K2Na2TiTe4 in C222, orthorhombic
functional: DFT (r2SCAN)
remark: doubtful
mean electron mass: 3.19 electron masses